Simulation summary

Cl2 on 1 ML CH3-capped Si(111) (one CH3 atop each top Si) (0.87 intact molecules per nm²) was studied in HSE06-D3//r2SCAN+rVV10 (remark: not checked against measurements; the gap nearly closes, so it's sensitive to the cell and method), where its adsorption energy (negative if bound) equals -0.19 eV.
Within rev-vdW-DF2//r2SCAN+rVV10, GeH4 on AlN(0001) terminated by a 3:1 mix of NH2 and NH3 on the top Al atoms (1.00 intact molecules per nm²) (remark: not checked against measurements; the slab has an unscreened polarization field) is found to have an adsorption energy (negative if bound) of -0.19 eV.
Within RPBE-D3//r2SCAN+rVV10, AlMe3 adsorbed on aminated monoclinic HfO2(001), with 3.8 bridging NH2 and 3.8 bridging OH per nm² (0.95 intact molecules per nm²) (remark: not checked against measurements; counts from the monomer, though the vapour can be largely dimers; the surface is metastable, as it has a lower form) is found to have an adsorption energy (negative if bound) of -1.33 eV.
Within RPBE//rev-vdW-DF2, the CH3/Rh(211) adsorption system (remark: the same calculation in rev-vdW-DF2 missed its lab check) is found to have an adsorption energy (negative if bound) of -1.88 eV and a formation energy (against CH4(g) and H2(g)) of 0.49 eV.
Within rev-vdW-DF2, the Al(acac)(CH3)2/Ru(10-11) adsorption complex (acac: acetylacetonate) (remark: this method missed its lab check) is found to have an adsorption energy (negative if bound) of -3.06 eV and a formation energy (against Al(s), CH4(g), H2O(g) and H2(g)) of 1.62 eV.
Within HSE06-D3//r2SCAN+rVV10, PhSH adsorbed on hydroxylated α-Al2O3(0001), with 15.3 bridging OH per nm² (0.73 intact molecules per nm²) (remark: not checked against measurements) is found to have an adsorption energy (negative if bound) of -0.90 eV.
Within ωB97M-V//r2SCAN+rVV10, SiMe3Cl adsorbed on hydroxylated bixbyite In2O3(111), with 3.4 bridging OH per nm² (0.56 intact molecules per nm²) (remark: not checked against measurements; at best metastable, as a reacted form is lower in r2SCAN+rVV10) is found to have an adsorption energy (negative if bound) of -0.70 eV.
CF2 on CH3-passivated amorphous SiO2 with 4.1 Si-bound CH3 groups per square nanometre (0.69 intact molecules per nm²) was studied in HSE06-D3//r2SCAN+rVV10 (remark: not checked against measurements; one small patch, and a learned potential made the glass; at best metastable, as a reacted form is lower in r2SCAN+rVV10), where its adsorption energy (negative if bound) equals -0.28 eV.
CH4 adsorbed on chlorinated rutile TiO2(110), with 2.6 terminal Cl and 2.6 bridging Cl per nm² (coverage 0.87 per nm², intact) was studied in rev-vdW-DF2//r2SCAN+rVV10 (remark: not checked against measurements; depends on the slab's thickness), where its adsorption energy (negative if bound) equals -0.24 eV.
Within RPBE-D3//r2SCAN+rVV10, Ti(OiPr)4 adsorbed on β-Si3N4(0001) with 6.0 NH2 and 6.0 NH per nm² (0.67 intact molecules per nm²) (remark: not checked against measurements) is found to have an adsorption energy (negative if bound) of -1.14 eV.
ZnMe2 adsorbed on TiN(111), with a full layer of NH in the places of the next N (1.08 intact molecules per nm²) was studied in vdW-DF2 (remark: not checked against measurements; an idealized termination), where its adsorption energy (negative if bound) equals -0.37 eV.
the BI3/Mo(110) adsorption system was studied in r2SCAN+rVV10//rev-vdW-DF2 (remark: the same calculation in rev-vdW-DF2 missed its lab check; some starts fell apart, so it may be short-lived), where its adsorption energy (negative if bound) equals -1.71 eV and its formation energy (against HI(g), BH3(g) and H2(g)) equals -3.38 eV.
SiH3(NMe2) adsorbed on a free monolayer of MoS2 (0.72 intact molecules per nm²) was studied in r2SCAN+rVV10 (remark: not checked against measurements), where its adsorption energy (negative if bound) equals -0.45 eV.
GaMe3 adsorbed on Si0.5Ge0.5(100), with OH on each dimer's Si and H on its Ge, on alternate sides of the row (0.82 intact molecules per nm²) was studied in ωB97M-V//r2SCAN+rVV10 (remark: not checked against measurements; one random arrangement of the alloy), where its adsorption energy (negative if bound) equals -1.04 eV.
cyclo[CH2CH2CH2CH2CH2CH2]* on Cu(111) was studied in r2SCAN+rVV10//rev-vdW-DF2 (remark: the same calculation in rev-vdW-DF2 missed its lab check), where its adsorption energy (negative if bound) equals -0.64 eV and its formation energy (against CH4(g) and H2(g)) equals 3.70 eV.
Within r2SCAN+rVV10, GeCl4 on O-precovered Ir(111) (quarter monolayer, fcc hollows, 2×2 periodicity) (0.98 intact molecules per nm²) (remark: not checked against measurements; at best metastable, as a reacted form is lower in r2SCAN+rVV10) is found to have an adsorption energy (negative if bound) of -0.87 eV.
AlEt3 adsorbed on bare monoclinic ZrO2(-111) (0.75 intact molecules per nm²) was studied in RPBE-D3//r2SCAN+rVV10 (remark: not checked against measurements; counts from the monomer, though the vapour can be largely dimers), where its adsorption energy (negative if bound) equals -2.16 eV.
Within r2SCAN+rVV10//rev-vdW-DF2, H2 adsorbed on Al-terminated θ-CuAl2(001) precovered with 2.7 (Cp) per nm² (periodic surface cell of 1.83 square nanometres) (remark: the same calculation in rev-vdW-DF2 missed its lab check on clean surfaces) is found to have an adsorption energy (negative if bound) of -0.06 eV.
Within optB88-vdW//rev-vdW-DF2, MoI3 adsorbate on Mo3Si(110), Si-terminated (remark: the same calculation in rev-vdW-DF2 missed its lab check) is found to have an adsorption energy (negative if bound) of -5.14 eV and a formation energy (against Mo(s), HI(g) and H2(g)) of -4.55 eV.